At the r2SCAN+rVV10 level, one H2 molecule in amorphous SiOCN with 11% H (modelled as Si40O40N18C10H14) (at one cell's lowest site, centred 2.45 Å from the nearest atom of the undisturbed glass, closest contact H to H 2.42 Å) (remark: not checked against measurements; the glass is a bond-switching model) shows a solution energy (from the free gas, negative if bound) of -0.13 eV and a zero-point correction to the solution energy of 0.05 eV. At the DD-PBE0 on r2SCAN geometries level, an interstitial Co atom in fluorinated silicate glass (SiOF) containing 7% F (total charge -1, EF halfway between the band edges, sample mean over cells with the metal at each cell's lowest-energy site) (remark: not checked against measurements; the glass is a bond-switching model) shows a solution energy (against a free Co atom) of 2.76 eV.